Simulation summary

tetragonal CdSn3O4 (space group P4mm) was studied in r²SCAN+rVV10, where its electronic density of states near the Fermi level (within about 0.2 eV) equals 0.056 states/eV per atom.
Ni2InSb (space group P21) (at 16 GPa) was studied in r²SCAN, where its electronic density of states near the Fermi level (within about 0.2 eV) equals 0.377 states/eV per atom.
monoclinic ordered NiSi0.25Ge0.75 (space group Pm) was studied in rSCAN, where its electronic density of states near the Fermi level (within about 0.2 eV) equals 0.265 states/eV per atom.
Within GGA-PBEsol, a sheet of TiSe2 (+1% biaxial strain in its plane) is found to have an electronic density of states near the Fermi level (within about 0.2 eV) of 0.291 states/eV per atom, a strain energy of 1.639 meV per atom and a mean in-plane 2D stress (positive = tensile) of 0.722 N/m.
Within r²SCAN, Pt5RuGe2Si (space group Pm) (+2% biaxial strain in the (100) plane) is found to have an electronic density of states near the Fermi level (within about 0.2 eV) of 0.466 states/eV per atom.
tetragonal Pb2TiTaO6 (space group P4/mmm) was studied in GGA-PBEsol, where its electronic density of states near the Fermi level (within about 0.2 eV) equals 0.291 states/eV per atom.
Within LDA, Mg5In (space group R32) is found to have an electronic density of states near the Fermi level (within about 0.2 eV) of 0.421 states/eV per atom.
MgAgCu (space group Imma) (+2% uniaxial strain along [010]) was studied in GGA-PBEsol, where its electronic density of states near the Fermi level (within about 0.2 eV) equals 0.380 states/eV per atom, its strain energy equals 1.402 meV per atom and its uniaxial stress σ (positive in tension) equals 1.487 GPa.
Within GGA-PBE, HfTa2CN2 (space group P-3m1) is found to have an electronic density of states near the Fermi level (within about 0.2 eV) of 0.347 states/eV per atom.
Zr5C2N3 (space group C2/m) (-0.75% uniaxial strain along [100]) was studied in GGA-PBEsol, where its electronic density of states near the Fermi level (within about 0.2 eV) equals 0.272 states/eV per atom, its strain energy equals 0.978 meV per atom and its uniaxial stress σ (positive in tension) equals -3.384 GPa.
monoclinic ZrHfCN (space group Cm) (+1% biaxial strain in the (010) plane) was studied in r²SCAN, where its electronic density of states near the Fermi level (within about 0.2 eV) equals 0.231 states/eV per atom, its strain energy equals 4.167 meV per atom and its mean in-plane stress σ∥ (positive = tensile) equals 5.526 GPa.
Within GGA-PBE, hexagonal TaC (space group P63/mmc) is found to have an electronic density of states near the Fermi level (within about 0.2 eV) of 0.437 states/eV per atom, a Hill shear modulus of 85.75 GPa and an E_VRH of 231.6 GPa. Measurements on TaC (B1, Fm-3m) find a shear modulus of 220 GPa (300 K). Measurements on TaC (Fm-3m) find a Young's modulus of 560 GPa.
tetragonal TiPdGe (space group P4/nmm) (on the lattice of MoPdGe) was studied in GGA-PBEsol, where its electronic density of states near the Fermi level (within about 0.2 eV) equals 0.798 states/eV per atom.
TaMoS2Se2 (space group P-6m2) (-1% biaxial strain in the (0001) plane) was studied in RPBE, where its electronic density of states near the Fermi level (within about 0.2 eV) equals 0.462 states/eV per atom.
hexagonal LiPt2Sn (space group P63/mmc) (+1.5% biaxial strain in the (0001) plane, other dimensions held) was studied in r²SCAN (remark: doubtful), where its electronic density of states near the Fermi level (within about 0.2 eV) equals 0.362 states/eV per atom.
Within r²SCAN, orthorhombic AlMo (space group Cmmm) is found to have an electronic density of states near the Fermi level (within about 0.2 eV) of 0.404 states/eV per atom.
Within r²SCAN, Ta3W2C5 (space group R-3m) (-1.5% biaxial strain in the (0001) plane) (remark: doubtful) is found to have an electronic density of states near the Fermi level (within about 0.2 eV) of 0.322 states/eV per atom.
Within optB88-vdW, monoclinic SnSi4C2Ge3 (space group Cm) is found to have an electronic density of states near the Fermi level (within about 0.2 eV) of 0.053 states/eV per atom.
trigonal CuGaO2 (space group P3m1) was studied in LDA, where its electronic density of states near the Fermi level (within about 0.2 eV) equals 0.398 states/eV per atom and its mean Fermi velocity ⟨vF⟩ equals 1.241 10⁵ m/s.
Within vdW-DF, orthorhombic TaMoW2 (space group Pmmm) is found to have an electronic density of states near the Fermi level (within about 0.2 eV) of 0.431 states/eV per atom and a mean Fermi velocity ⟨vF⟩ of 7.285 10⁵ m/s.
Within TPSS, cubic Ba2TiRuO6 (space group Fm-3m) (remark: doubtful: the cells may be in different spin or electronic states, so their differences needn't come from the stated change) is found to have an electronic density of states near the Fermi level (within about 0.2 eV) of 0.662 states/eV per atom.
PdPtNi2Si4 (space group Pm) (+4.5% uniaxial strain along [010], other dimensions held) was studied in LDA+SOC, where its electronic density of states near the Fermi level (within about 0.2 eV) equals 0.277 states/eV per atom.
Within LDA, RuCoNiSi6 (space group P3m1) is found to have an electronic density of states near the Fermi level (within about 0.2 eV) of 0.385 states/eV per atom.
Within r²SCAN, trigonal Cu2MgSiS4 (space group P-3m1) is found to have an electronic density of states near the Fermi level (within about 0.2 eV) of 0.392 states/eV per atom.
tetragonal GaGeSbSe4 (space group I-4m2) (at 6 GPa) was studied in r²SCAN, where its electronic density of states near the Fermi level (within about 0.2 eV) equals 0.236 states/eV per atom.
WMoN2 (space group Pmm2) (-0.75% uniaxial strain along [010]) was studied in LDA, where its electronic density of states near the Fermi level (within about 0.2 eV) equals 0.523 states/eV per atom and its mean Fermi velocity ⟨vF⟩ equals 5.238 10⁵ m/s.
trigonal PbSiGe2 (space group P3m1) was studied in GGA-PBEsol, where its electronic density of states near the Fermi level (within about 0.2 eV) equals 0.142 states/eV per atom.
Within GFN1-xTB (tight binding), tetragonal Ge3C (space group P-4m2) (+2% uniaxial strain along [100]) is found to have an electronic density of states near the Fermi level (within about 0.2 eV) of 0.069 states/eV per atom, a strain energy of 2.786 meV per atom and a uniaxial stress σ (positive in tension) of 2.379 GPa.
hexagonal KGeAsCl2 (space group P-6m2) was studied in GGA-PBE, where its electronic density of states near the Fermi level (within about 0.2 eV) equals 1.172 states/eV per atom.
Within GGA-PBEsol, TaMoCN (space group R3m) is found to have an electronic density of states near the Fermi level (within about 0.2 eV) of 0.347 states/eV per atom and a mean Fermi velocity ⟨vF⟩ of 5.800 10⁵ m/s.
Within rVV10, monoclinic PdPt3Ge4 (space group Pm) is found to have an electronic density of states near the Fermi level (within about 0.2 eV) of 0.275 states/eV per atom.
trigonal PdReS2Se2 (space group P3m1) was studied in r²SCAN, where its electronic density of states near the Fermi level (within about 0.2 eV) equals 0.564 states/eV per atom, its spin polarization ratio near the Fermi energy equals 49.19 % and its largest on-site spin moment equals 1.152 μB.